Relaxed structures from a DFT study of the aqueous equilibrium [Sr(C6H5O2)(H2O)7]⁺ ⇌ [Sr(C6H4O2)(H2O)6] + H2O + H⁺; ligand, in any protonation state: catecholate

They can include metastable forms and fragments. Learned potentials proposed many of the starting structures.

A dissolved species (6 C, 21 H, 10 O and 1 Sr atoms, charge +1, singlet), relaxed in B3LYP-D4 in a continuum of water:
38
pbc="F F F"
Sr -0.615 1.122 -0.834
O 2.138 -1.618 -0.433
C 1.869 -2.118 0.767
C 2.74 -3.02 1.418
C 2.458 -3.542 2.686
C 1.285 -3.177 3.352
C 0.398 -2.284 2.733
C 0.681 -1.765 1.47
O -0.181 -0.891 0.847
H 3.658 -3.304 0.895
H 3.162 -4.238 3.152
H 1.053 -3.578 4.341
H -0.529 -1.982 3.23
O -2.436 0.572 1.152
O -2.453 -0.695 -1.621
O 0.387 3.479 -1.565
O -2.594 2.831 -1.014
O -0.783 1.443 -3.444
O 0.199 -1.171 -2.106
O 1.976 0.991 -0.529
O -0.074 2.363 1.458
H -0.977 -0.716 1.386
H -3.308 0.206 0.937
H -2.587 1.168 1.901
H -3.064 -0.53 -2.355
H -1.718 -1.215 -2.005
H 1.297 3.678 -1.293
H -0.116 4.276 -1.337
H -2.766 3.346 -1.818
H -3.47 2.605 -0.668
H -1.35 0.881 -3.994
H -0.842 2.326 -3.838
H 0.602 -1.104 -2.983
H 0.946 -1.438 -1.474
H 2.586 1.329 -1.2
H 2.143 -0.004 -0.482
H 0.857 2.615 1.561
H -0.571 3.158 1.706

A dissolved species (6 C, 19 H, 9 O and 1 Sr atoms, charge +1, singlet), relaxed in B3LYP-D4 in a continuum of water:
35
pbc="F F F"
Sr -1.413 0.072 0.22
O 1.575 -1.301 -2.307
C 2.346 -0.654 -1.366
C 3.591 -1.156 -1.008
C 4.352 -0.499 -0.027
C 3.85 0.658 0.573
C 2.591 1.162 0.208
C 1.798 0.518 -0.768
O 0.584 0.909 -1.113
H 3.961 -2.062 -1.495
H 5.331 -0.894 0.257
H 4.436 1.18 1.335
H 2.199 2.069 0.677
O -3.459 1.722 0.237
O -1.765 0.799 -2.36
O -2.513 -0.679 2.471
O 0.553 -0.686 1.835
O -0.625 -2.276 -0.68
O -0.787 2.153 1.72
O -3.528 -1.379 -0.403
H 0.84 -0.691 -2.513
H -3.547 2.401 0.924
H -3.713 2.167 -0.586
H -1.96 0.144 -3.048
H -0.786 0.882 -2.344
H -2.283 -0.264 3.317
H -3.467 -0.842 2.524
H 0.462 -0.537 2.789
H 1.4 -0.267 1.596
H -1.249 -2.849 -1.151
H 0.164 -2.232 -1.255
H 0.159 2.345 1.82
H -1.195 3.013 1.535
H -3.507 -1.973 -1.169
H -4.397 -0.95 -0.445

A dissolved species (6 C, 17 H, 8 O and 1 Sr atoms, charge +1, singlet), relaxed in B3LYP-D4 in a continuum of water:
32
pbc="F F F"
Sr -1.215 0.86 -0.34
O 1.26 0.698 0.33
C 1.849 -0.472 0.522
C 3.237 -0.624 0.723
C 3.816 -1.883 0.924
C 3.023 -3.035 0.933
C 1.638 -2.917 0.737
C 1.07 -1.663 0.537
O -0.288 -1.486 0.339
H 3.857 0.278 0.717
H 4.896 -1.961 1.076
H 3.468 -4.02 1.089
H 0.992 -3.8 0.739
O -3.059 -0.625 -1.423
O -0.377 1.925 2.001
O -0.468 0.247 -2.753
O 0.525 2.735 -1.204
O -3.077 0.437 1.418
O -2.712 2.885 -0.896
H -2.939 -1.101 -2.258
H 0.472 1.568 1.634
H -3.774 -0.234 1.347
H -2.47 3.611 -1.492
H -0.536 -0.646 -3.124
H 1.176 2.178 -0.717
H -3.681 -1.165 -0.911
H -3.681 2.884 -0.875
H -0.236 2.876 2.117
H 0.579 3.613 -0.799
H -0.758 -2.334 0.356
H -2.939 0.563 2.369
H 0.355 0.609 -3.116

A dissolved species (6 C, 15 H, 7 O and 1 Sr atoms, charge +1, singlet), relaxed in B3LYP-D4 in a continuum of water:
29
pbc="F F F"
Sr -1.496 0.393 -0.023
O 0.828 1.005 -0.595
C 1.861 0.221 -0.35
C 3.202 0.575 -0.623
C 4.264 -0.293 -0.341
C 4.025 -1.55 0.224
C 2.704 -1.934 0.506
C 1.655 -1.067 0.224
O 0.332 -1.39 0.48
H 3.391 1.558 -1.064
H 5.287 0.019 -0.567
H 4.849 -2.231 0.445
H 2.484 -2.911 0.947
O -1.011 2.938 -0.538
O -3.834 1.457 0.204
O -2.96 -1.712 0.364
O -1.332 0.816 2.505
O -1.863 -0.284 -2.471
H 0.257 -2.267 0.887
H -0.087 2.668 -0.727
H -1.308 3.438 -1.313
H -4.668 1.006 0.408
H -4.046 2.403 0.207
H -3.427 -1.871 1.199
H -2.694 -2.592 0.054
H -0.529 0.693 3.035
H -1.874 1.446 3.006
H -1.301 0.001 -3.207
H -2.708 -0.536 -2.876

A dissolved species with 12 outer waters (6 C, 43 H, 21 O and 1 Sr atoms, charge +1, singlet), relaxed in B3LYP-D4 in a continuum of water:
71
pbc="F F F"
Sr -0.369 0.328 -0.007
O 2.885 -1.655 -1.968
C 3.472 -0.978 -0.918
C 4.515 -1.603 -0.234
C 5.116 -0.992 0.874
C 4.668 0.266 1.287
C 3.62 0.897 0.606
C 2.98 0.292 -0.498
O 1.925 0.856 -1.089
H 4.85 -2.583 -0.583
H 5.93 -1.496 1.4
H 5.13 0.763 2.144
H 3.255 1.873 0.934
O -2.305 2.18 -0.487
O -0.819 0.622 -2.63
O -1.658 0.624 2.374
O 1.175 -0.689 1.916
O 0.269 -2.029 -0.993
O 0.399 2.649 1.157
O -2.57 -1.079 0.229
H 2.563 -1.03 -2.661
H -2.437 2.717 0.325
H -1.963 2.794 -1.173
H -1.595 0.135 -2.996
H -0.04 0.374 -3.173
H -1.1 0.47 3.17
H -2.294 -0.108 2.324
H 0.941 -0.38 2.823
H 2.107 -0.437 1.791
H -0.388 -2.411 -1.631
H 1.138 -2.015 -1.447
H 0.812 3.155 0.412
H -0.401 3.143 1.419
H -2.699 -2.047 0.102
H -3.328 -0.652 -0.222
O 0.883 -3.395 1.301
H 0.639 -3.076 0.4
H 1.036 -2.54 1.759
O -1.372 -4.748 1.929
H -0.533 -4.231 1.789
H -1.718 -4.447 2.782
O -3.078 -0.763 -3.325
H -3.509 -0.66 -4.186
H -3.663 -0.314 -2.666
O 1.735 0.233 -3.57
H 1.84 0.635 -2.644
H 2.208 0.814 -4.185
O -4.291 0.521 -1.259
H -3.678 1.257 -1.001
H -5.193 0.846 -1.124
O 0.316 0.422 4.259
H 0.843 1.259 4.176
H 0.439 0.092 5.161
O -1.709 -3.08 -2.528
H -2.184 -3.43 -1.743
H -2.244 -2.312 -2.827
O 1.571 3.514 -1.146
H 0.778 3.577 -1.72
H 1.813 2.547 -1.175
O -0.886 3.334 -2.57
H -1.206 3.786 -3.364
H -0.869 2.368 -2.789
O -2.884 -3.81 -0.112
H -3.784 -4.159 -0.037
H -2.371 -4.207 0.643
O 1.733 2.603 3.555
H 1.543 3.447 3.991
H 1.313 2.673 2.661
O -2.24 3.25 2.032
H -2.197 2.319 2.357
H -2.864 3.721 2.601

A dissolved species with 12 outer waters (6 C, 41 H, 20 O and 1 Sr atoms, charge +1, singlet), relaxed in B3LYP-D4 in a continuum of water:
68
pbc="F F F"
Sr -0.02 -0.136 0.604
O 2.404 -0.418 1.321
C 2.983 -1.601 1.16
C 4.381 -1.784 1.142
C 4.951 -3.048 0.942
C 4.137 -4.17 0.756
C 2.742 -4.02 0.781
C 2.177 -2.762 0.98
O 0.814 -2.566 1.028
H 5.016 -0.904 1.279
H 6.039 -3.153 0.929
H 4.576 -5.158 0.597
H 2.083 -4.882 0.647
O -1.98 -1.493 -0.609
O 0.211 1.514 2.715
O 0.986 -0.912 -1.671
O 1.9 1.639 -0.311
O -1.949 -0.696 2.322
O -1.496 1.881 -0.234
H -2.029 -1.314 -1.579
H 1.175 1.607 2.916
H -2.386 -1.561 2.317
H -1.546 1.88 -1.223
H 0.651 -1.669 -2.202
H 2.429 0.944 0.15
H -2.917 -1.43 -0.307
H -2.404 1.732 0.112
H -0.081 2.411 2.434
H 2.077 2.474 0.182
H 0.314 -3.271 0.545
H -1.752 -0.488 3.271
H 1.183 -0.204 -2.316
O -2.066 -0.923 -3.303
H -1.822 0.039 -3.262
H -2.94 -0.961 -3.719
O 2.249 3.885 1.231
H 1.279 4.049 1.303
H 2.626 4.681 0.827
O -3.729 1.116 1.23
H -4.183 1.704 1.852
H -3.14 0.541 1.775
O -0.846 -3.948 -0.562
H -1.411 -4.689 -0.299
H -1.416 -3.135 -0.534
O -0.147 -2.984 -3.151
H -0.89 -2.366 -3.32
H -0.422 -3.496 -2.362
O 2.949 1.614 2.944
H 2.903 0.825 2.332
H 2.975 2.394 2.358
O -4.636 -1.229 0.12
H -5.179 -1.134 -0.677
H -4.532 -0.316 0.474
O -1.098 0.236 4.712
H -0.592 0.837 4.108
H -1.728 0.807 5.177
O -1.323 1.666 -2.945
H -1.705 2.363 -3.528
H -0.343 1.717 -3.05
O -2.403 3.602 -4.595
H -3.312 3.397 -4.867
H -2.471 4.467 -4.161
O 1.413 1.555 -2.934
H 1.722 1.718 -2.005
H 2.097 1.9 -3.525
O -0.494 3.843 1.383
H -1.148 4.522 1.603
H -0.906 3.267 0.691
